Simulation summary

amorphous gallium-zinc oxide (1:5 Ga:Zn), O vacancy holding one H (charge 0; as H on metal; the missing O was bonded to 4 Zn; nearest metals Zn at 1.9 Å, Zn at 2.0 Å, Zn at 2.1 Å, Zn at 2.4 Å and Zn at 3.6 Å)
functional: DFT-HSE06
remark: not checked against measurements; a learned potential made the glass
energy relative to the mean of the two neighbouring charge states (positive if this form is never stable): 1.06 eV

monoclinic ZrO2 (P21/c), defect pair of Zr-site Ga and a F interstitial defect, charge -1, spin 1/2, about C1 symmetry, nucleus: Zr with 7 O at 2.09 to 2.29 Å and 1 F at 2.15 Å, 2.22 Å from the atom with the most spin
functional: r2SCAN on HSE06 geometries
remark: this charge is never the stable one; the isotropic part is numerically unsure by about 3 MHz; the isotropic part lacks core polarization; in a test radical the isotropic part was over 25% off the all-electron value
isotropic ⁹¹Zr hyperfine coupling a: 11.1 MHz

amorphous phase of In-Ga-Zn-O with 3:1:1 cation stoichiometry, Ga atom (neighbours O at 1.91, 1.96, 1.97, 1.98 and 2.18 Å; H at 1.76 Å; nearest metal Zn at 2.91 Å; 1.76 Å from the defect) at interstitial H (charge -1; as H on metal; nearest metals Ga at 1.8 Å, In at 1.9 Å, Zn at 3.0 Å, In at 3.4 Å and In at 3.4 Å)
functional: HSE06 on r2SCAN geometries
remark: such values missed their lab check; a learned potential made the glass; usually not the lowest form at this charge
quadrupole coupling C_Q of ⁷¹Ga: 12.8 MHz
field-gradient asymmetry η: 0.34

surface step Al(CH3)2ClI* → Al(CH3)ClI* + CH3* on Al-terminated ZrAl3(110) with the D0₂₃ structure
functional: harmonic transition-state theory on RPBE//rev-vdW-DF2
log10 of the forward rate constant in s⁻¹ (200 °C): 2.3
log10 of the forward rate constant in s⁻¹ (300 °C): 4.1
log10 of the forward rate constant in s⁻¹ (400 °C): 5.4
log10 of the backward rate constant in s⁻¹ (300 °C, per site at unit coverages): 1.4